We ran DFT (r2SCAN) on PdCuIn4 in P4/mmm, tetragonal and found that its mean atomic volume is 21 Å^3/atom. When V6TeSe in Pm-3 is calculated with r2SCAN-L, the formation energy per atom is -0.1 eV atom⁻¹. When the (110) facet of ordered Nb2W0.5Mo2.5 in P4/mmm, tetragonal (9.0 Å thick layer) is calculated with hybrid DFT (HSE06), the calculated band gap Eg is 0.0 eV. We ran hybrid DFT (HSE06) on the (110) facet of Mg3ScNi4 in P4/mmm, tetragonal (10.9 Å thick layer) and found that its N(E) within ~0.2 eV of EF is 0.348 states/eV per atom. When a (110) film of Fe5WSi4 (approximately 8 Å thick, indexed in the ordered unit cell, with Co on the outermost Fe sites) is calculated with hybrid DFT (HSE06), the calculated band gap Eg is 0.0 eV. We ran DFT-PBEsol on the (110) facet of AgCu4 in P4/nmm, tetragonal (7.6 Å thick layer) and found that its vacuum work function is 4.7 eV. When silver-site palladium in BaAgIn6 in P4/mmm, tetragonal (sublattice concentration 1/4) is calculated with DFT (r2SCAN), the N(E) within ~0.4 eV of EF is 0.326 states/eV per atom. We ran PET-OMat-S (machine-learned potential) on AgCuAu2Sn2 in Immm and found that its formation energy per atom is -0.1 eV atom⁻¹. We ran DFT-PBEsol on Y4InS2 in P21/m, monoclinic and found that its N(E) within ~0.4 eV of EF is 0.628 states/eV per atom. When the (100) facet of Mg2AgAlS4 in I-42m, tetragonal (14.2 Å thick layer) is calculated with vdW-DF3-opt2, the ionization potential (IP) is 6.4 eV. We ran DFT (r2SCAN) on gold-site silver (next to 8 Au and 4 Nb) in NbAu3 in P4/mmm, tetragonal (sublattice concentration 1/24) and found that its energy of substitution is 0.4 eV. We ran DFT-PBEsol on the (010) facet of Sr2ZrSnO6 in P21/c, monoclinic (5.8 Å thick layer) and found that its surface energy per unit area is 1.1 J/m^2. When Ti2NbP in Cmcm, orthorhombic is calculated with N12, the formation energy per atom is -1.0 eV atom⁻¹. We ran hybrid DFT (HSE06) on a (11-20) film of ZnAlPS (about 13 Å thick (on the ordered crystal's own axes), with N for the outermost P) and found that its calculated band gap Eg is 2.8 eV. When Ta2Nb2CN3 in P-3m1 is calculated with DFT-PBEsol, the formation energy per atom is -1.0 eV atom⁻¹. When the (100) facet of CoPdP in P4/nmm, tetragonal (5.3 Å thick layer) is calculated with DFT (r2SCAN), the surface energy per unit area is 1.8 J/m^2.